- ordered Sn0.25Ge0.75O2 (Cmmm), [010] axis strained by +2.4%, remaining dimensions unchanged: HSE06@PBE calculated minimum vertical band gap 2.770 eV